DFT results

We ran r2SCAN on the Co5P3Sr(130) surface in #63 and found that its electron work function is 3.80 eV.
We ran r2SCAN on Ag4TeO5 in I-4m2 and found that its E_f is -0.50 eV atom⁻¹.
We ran HSE06 on SrMgAsF in P4/nmm and found that its E_f is -2.19 eV atom⁻¹.
When CrN3Sm2 in #71 is calculated with r2SCAN, the E_f is -1.36 eV atom⁻¹.
We ran r2SCAN on TiTaMn2 in Fm-3m and found that its bulk elastic modulus is 203 GPa.
When GaIr2Mn7 in #141 is calculated with r2SCAN, the maximum local magnetic moment is 3.79 μ_B, the saturation magnetic polarisation J_s is 0.00 T, the spin polarization ratio at the Fermi energy (absolute value) is 0.00 % and the energy gain of the FM state over the most stable alternative spin configuration is -270 meV per magnetic atom.
When NaO3Ta in #227 is calculated with r²SCANh, the magnetic moment is 0.00 Bohr magnetons per atom.
We ran r²SCAN+U on Ba2NiO12Te3 in #166 (remark: the magnetic order is undecided) and found that its magnetic moment is 0.00 Bohr magnetons per atom.
We ran r2SCAN on MgNiPtS4Zn in #102 and found that its E_f is -0.82 eV atom⁻¹.
We ran r²SCAN+U on CaCu3O12SnTc3 in #59 and found that its volume is 10.7 Å3/atom.
We ran r²SCAN+rVV10 on As4Mg3Sb2 in #166 and found that its E_f is -0.40 eV atom⁻¹.
When MoNb2O6 in #113 is calculated with r2SCAN, the E_f is -2.56 eV atom⁻¹.
When BaHfLa3O12ScY2 in #1 is calculated with r2SCAN, the magnetic moment is 0.00 Bohr magnetons per atom.
When As2FeNa3 in #72 is calculated with r2SCAN, the volume is 23.0 Å3/atom.
We ran r2SCAN on GeN3Ta in #11 and found that its ρ_calc is 8.04 g cm⁻³, its decomposition energy (negative if stable) is 58 meV atom⁻¹ and its atomization energy per atom is 5.94 eV atom⁻¹.
We ran r²SCAN+U on Co7O12Ta in #146 and found that its ρ_calc is 6.60 g cm⁻³.